At the r2SCAN+rVV10 level, P4/nmm LaOBr(001) on P-6m2 WN(10-10) (remark: this method missed its lab check) shows a film-normal component of the film material's bulk static dielectric tensor of 11.1 and a bulk ε∞,zz of the film material (z along the film normal) of 4.27.

According to r2SCAN+rVV10, Pmc21 AlGaN2(100) on Fm-3m CoSi2(110), which rearranged (remark: this method missed its lab check) has a film-normal component of the film material's bulk static dielectric tensor of 8.63 and a bulk ε∞,zz of the film material (z along the film normal) of 4.74.

At the r2SCAN+rVV10 level, barium fluoride (111) deposited on tantalum carbide (100) (remark: this method missed its lab check) shows a film-normal component of the film material's bulk static dielectric tensor of 7.33 and a bulk ε∞,zz of the film material (z along the film normal) of 2.30.

At the r2SCAN+rVV10 level, silica(001) (I4̄2d) (distorted by relaxation) deposited on cubic tantalum nitride (100) (remark: this method missed its lab check) shows a film-normal component of the film material's bulk static dielectric tensor of 4.02 and a bulk ε∞,zz of the film material (z along the film normal) of 2.21.

At the r2SCAN+rVV10 level, silica(001) (I4̄2d) (distorted by relaxation) deposited on bcc tungsten(100) (remark: this method missed its lab check) shows a film-normal component of the film material's bulk static dielectric tensor of 4.02 and a bulk ε∞,zz of the film material (z along the film normal) of 2.21.

According to r2SCAN+rVV10, Fm-3m MgO(100) on I41/amd Mo2N(001) (remark: this method missed its lab check) has a film-normal component of the film material's bulk static dielectric tensor of 9.38 and a bulk ε∞,zz of the film material (z along the film normal) of 3.01.

According to r2SCAN+rVV10, magnesium aluminate (100) deposited on iridium(100) (remark: this method missed its lab check) has a film-normal component of the film material's bulk static dielectric tensor of 7.88 and a bulk ε∞,zz of the film material (z along the film normal) of 2.94.

At the r2SCAN+rVV10 level, yttrium scandate (100) deposited on bcc tungsten(110) (remark: this method missed its lab check) shows a film-normal component of the film material's bulk static dielectric tensor of 20.6 and a bulk ε∞,zz of the film material (z along the film normal) of 4.44.

According to r2SCAN+rVV10, Pm-3m LaAlO3(110) on Fm-3m Ni(100) (remark: this method missed its lab check) has a film-normal component of the film material's bulk static dielectric tensor of 29.5 and a bulk ε∞,zz of the film material (z along the film normal) of 4.48.

According to r2SCAN+rVV10, lanthanum oxyfluoride (100) deposited on nickel(110) (remark: this method missed its lab check) has a film-normal component of the film material's bulk static dielectric tensor of 14.9 and a bulk ε∞,zz of the film material (z along the film normal) of 3.55.

At the r2SCAN+rVV10 level, niobium pentoxide (100) deposited on iridium(111) (remark: this method missed its lab check) shows a film-normal component of the film material's bulk static dielectric tensor of 39.3 and a bulk ε∞,zz of the film material (z along the film normal) of 5.78.

At the r2SCAN+rVV10 level, Si₂CN₄(100) deposited on hexagonal cobalt(101̄1), which rearranged (remark: this method missed its lab check) shows a film-normal component of the film material's bulk static dielectric tensor of 5.17 and a bulk ε∞,zz of the film material (z along the film normal) of 2.85.

According to r2SCAN+rVV10, Si₂CN₄(100) deposited on titanium(0001), which rearranged (remark: this method missed its lab check) has a film-normal component of the film material's bulk static dielectric tensor of 5.17 and a bulk ε∞,zz of the film material (z along the film normal) of 2.85.

According to r2SCAN+rVV10, lanthanum yttrium oxide (100) deposited on silver(110) (remark: this method missed its lab check) has a film-normal component of the film material's bulk static dielectric tensor of 27.6 and a bulk ε∞,zz of the film material (z along the film normal) of 4.32.

At the r2SCAN+rVV10 level, triclinic HZO(001) deposited on bcc tungsten(100) (remark: this method missed its lab check) shows a film-normal component of the film material's bulk static dielectric tensor of 15.5 and a bulk ε∞,zz of the film material (z along the film normal) of 4.53.

At the r2SCAN+rVV10 level, aluminum nitride (112̄0) deposited on molybdenum mononitride (112̄0) (remark: this method missed its lab check) shows a film-normal component of the film material's bulk static dielectric tensor of 7.74 and a bulk ε∞,zz of the film material (z along the film normal) of 4.19.